DFT results

formula; space group; method; result
Bi5AuBa8; No. 82; r2SCAN+rVV10; "elongation of the Wulff polyhedron 1.04; degree of flatness of the equilibrium particle shape 1; area-averaged γ of the equilibrium crystal shape (ECS) 0.59 J/m²; ΔEf (5 nm particle) -0.952 eV atom⁻¹; particle sphericity from the Wulff construction 0.97"
GdFeO3-type monostrontium ruthenate; -; r2SCAN; "elongation of the Wulff polyhedron 1.07; degree of flatness of the equilibrium particle shape 1.033; relative area of the most exposed facet family in the Wulff construction 25 %; area-averaged γ of the equilibrium crystal shape (ECS) 1.34 J/m²; ΔEf (5 nm particle) -1.924 eV atom⁻¹; particle sphericity from the Wulff construction 0.95"
CoFe3; No. 123; r2SCAN; "elongation of the Wulff polyhedron 1; degree of flatness of the equilibrium particle shape 1; area-averaged γ of the equilibrium crystal shape (ECS) 2.75 J/m²; ΔEf (5 nm particle) 0.115 eV atom⁻¹; particle sphericity from the Wulff construction 0.98"
CuTh2; No. 140; r2SCAN; "elongation of the Wulff polyhedron 1; degree of flatness of the equilibrium particle shape 1.01; area-averaged γ of the equilibrium crystal shape (ECS) 1.234 J/m²; ΔEf (5 nm particle) 0.164 eV atom⁻¹; particle sphericity from the Wulff construction 0.96"
Zn2NiTi3; No. 99; r2SCAN; "elongation of the Wulff polyhedron 1; degree of flatness of the equilibrium particle shape 1.02; relative area of the most exposed facet family in the Wulff construction 36.4 %; area-averaged γ of the equilibrium crystal shape (ECS) 1.91 J/m²; ΔEf (5 nm particle) -0.042 eV atom⁻¹; particle sphericity from the Wulff construction 0.94"
Sc2AsTe; R-3m; r2SCAN+rVV10; "elongation of the Wulff polyhedron 1.01; degree of flatness of the equilibrium particle shape 1; relative area of the most exposed facet family in the Wulff construction 97 %; area-averaged γ of the equilibrium crystal shape (ECS) 0.743 J/m²; ΔEf (5 nm particle) -1.375 eV atom⁻¹; particle sphericity from the Wulff construction 0.81"
HfScGe4; No. 38; r2SCAN; "elongation of the Wulff polyhedron 1.03; degree of flatness of the equilibrium particle shape 1.11; relative area of the most exposed facet family in the Wulff construction 29.6 %; area-averaged γ of the equilibrium crystal shape (ECS) 1.25 J/m²; ΔEf (5 nm particle) -0.364 eV atom⁻¹; particle sphericity from the Wulff construction 0.94"
Y3Sn5; Fdd2; r2SCAN; "elongation of the Wulff polyhedron 1.01; degree of flatness of the equilibrium particle shape 1.104; relative area of the most exposed facet family in the Wulff construction 31 %; area-averaged γ of the equilibrium crystal shape (ECS) 0.71 J/m²; ΔEf (5 nm particle) -0.474 eV atom⁻¹; particle sphericity from the Wulff construction 0.95"